Q: What does rev-vdW-DF2 give for single-atom F adsorbate on the Rh(211) facet?
A: The shortest bond from adsorbate F to surface Rh is 2.10 Å.